## α-cristobalite SiO2(101) with 4.9 NH2 per nm², etch step (*O)3SiF + H2O(g) → (*O)2SiF(OH) + *OH (H2O breaking the Si-O back bond), 1.63 nm² cell
r2SCAN+rVV10 results
remark: the surface is metastable, as it has a lower form; charges from the smooth valence density
Bader charge of the reacting Si atom at the transition state: 3.26 e
Bader charge of the reacting H atom at the transition state: 0.65 e